LaYSiO5 (Pc), Sb substituting for Si (site 1 of 2), 1 in 4; r2SCAN+rVV10; substitution energy: 7.01 eV
monoclinic niobium tetratelluride (NbTe4) (C2/c, no. 15), Sn_{Nb}, substitution level 1/6; r²SCAN (remark: doubtful: it includes the strain energy of another functional's geometry); substitution energy: 2.84 eV
hexagonal La7Rh3 (P6_3mc, no. 186), Ir_{Rh}, substitution level 1/12; PET-OMat-S (machine-learned potential); substitution energy: -0.19 eV
LiCd2InTe4 (I-42m), Sn substituting for In, 1 in 4; PBEsol (remark: doubtful); substitution energy: 0.85 eV
orthorhombic CsCuS (Cmcm, no. 63), Se_{S}, substitution level 1/12; LDA (remark: doubtful: it includes the strain energy of another functional's geometry); substitution energy: 0.42 eV
Ba2ScZrO6 (Fm-3m), C substituting for O, 1 in 18; r²SCAN (remark: doubtful); substitution energy: 3.17 eV
tetragonal ZrTi2Nb2N5 (I4mm, no. 107), C_{N} (next to 5 Ti and 1 Zr), substitution level 1/25; HSE06 (remark: doubtful: it includes the strain energy of another functional's geometry); substitution energy: 1.10 eV
cubic tin dioxide (Pa-3, no. 205), Zn_{Sn}, substitution level 1/16; PBEsol; substitution energy: 4.68 eV
rhombohedral GaBiTe2 (R-3m, no. 166), P_{Te}, substitution level 1/14; HSE06 (remark: doubtful); substitution energy: 1.06 eV
tetragonal InGa2AlAs4 (I-42m, no. 121), Ge_{Ga}, substitution level 1/10; HSE06 (remark: doubtful: it includes the strain energy of another functional's geometry); substitution energy: 1.81 eV
tetragonal SrCa2Ga2 (P4/mbm, no. 127), K_{Sr}, substitution level 1/6; PBEsol; substitution energy: 0.79 eV
chalcopyrite silver indium telluride, Se_{Te}, substitution level 1/16; r2SCAN+SOC (remark: doubtful: it includes the strain energy of another functional's geometry); substitution energy: -0.26 eV
hexagonal Mo2CSi (P-6m2, no. 187), Nb_{Mo}, substitution level 1/18; PET-OMat-S (machine-learned potential); substitution energy: -0.21 eV
tetragonal VMnAl2 (P4/mmm, no. 123), Ni_{Mn}, substitution level 1/8; PBEsol; substitution energy: -0.60 eV
rhombohedral Ag3TiF7 (R3m, no. 160), vanadium atom occupying a titanium lattice site, substitution level 1/4; PBEsol; substitution energy: 3.07 eV
YPt2Al3 (P-3m1), Sn substituting for Al, 1 in 27; r2SCAN+SOC; substitution energy: 1.15 eV